Calculated properties

| formula | space group | case | functional | electron affinity χ [eV] |
|---|---|---|---|---|
| BaCaFeF<sub>7</sub> | P2/c, monoclinic | (111)-oriented surface, outermost layer F, subsurface 3 F, from the bulk band edges | HSE06 | 4.00 |
| NaLuP2S6 | P-1 | (101) surface, ending in S over S and S, from the bulk band edges | r2SCAN | 3.35 |